First-principles data

Compound; Space group; Case; Method; Result
NaNi5Ge3; Cmcm; (001) facet; RPBE; "adsorption energy of H by RPBE -0.56 eV; adsorption energy of Cl by RPBE -1.28 eV; adsorption energy of H less that of Cl by RPBE 0.72 eV"
CaPdPb; P-62m; (11-21) surface; RPBE; adsorption energy of H by RPBE -0.20 eV
SrSn3Te4; R-3m; (01-111) facet; RPBE; adsorption energy of H by RPBE 1.08 eV
HoMn2Ge2; I4/mmm; (001) facet; RPBE; "adsorption energy of H by RPBE -0.27 eV; adsorption energy of Cl by RPBE -2.30 eV; adsorption energy of H less that of Cl by RPBE 2.03 eV"
ZrCo2Si2; I4/mmm; (001) facet; RPBE; "adsorption energy of H by RPBE -0.42 eV; adsorption energy of N by RPBE -1.45 eV; adsorption energy of H less that of N by RPBE 1.03 eV"
Pt7ZnGe2; I4/mmm; (116) facet, slab: large; RPBE; "adsorption energy of H by RPBE -0.48 eV; adsorption energy of OOH by RPBE 3.71 eV; adsorption energy of H less that of OOH by RPBE -4.18 eV"
MnGa2; P4/mmm; (001) surface; RPBE; "adsorption energy of H by RPBE -0.12 eV; adsorption energy of OH by RPBE -0.23 eV; adsorption energy of H less that of OH by RPBE 0.10 eV"
Cd3ZnS4; I-42m; (102) surface; RPBE; adsorption energy of H by RPBE 1.22 eV
Pt2CuH2; I4/mmm; (001) facet; RPBE; adsorption energy of H by RPBE -0.35 eV
Zr3Co; Cmcm; (010) facet; RPBE; "adsorption energy of H by RPBE -0.95 eV; adsorption energy of S by RPBE -3.139 eV; adsorption energy of H less that of S by RPBE 2.19 eV"
Zr3TiC2; R3m; (0001) facet, slab: large; RPBE; "adsorption energy of H by RPBE -1.22 eV; adsorption energy of OH by RPBE -2.445 eV; adsorption energy of H less that of OH by RPBE 1.22 eV"
La3Ni2B2N3; I4/mmm; (001) facet; RPBE; "adsorption energy of H by RPBE -0.33 eV; adsorption energy of Cl by RPBE -2.12 eV; adsorption energy of H less that of Cl by RPBE 1.79 eV"
TiSe2; Fd-3m; (100) facet; RPBE; adsorption energy of H by RPBE 0.02 eV
Li4Mg; R-3m; (0001) facet; RPBE; adsorption energy of H by RPBE -0.49 eV
Ho2PtGa8; P4/mmm; (113) facet; RPBE; "adsorption energy of H by RPBE -0.13 eV; adsorption energy of NH2 by RPBE -0.54 eV; adsorption energy of H less that of NH2 by RPBE 0.42 eV"
RuB2; Pmmn; (110) surface; RPBE; "adsorption energy of H by RPBE -0.49 eV; adsorption energy of N by RPBE -0.02 eV; adsorption energy of H less that of N by RPBE -0.465 eV"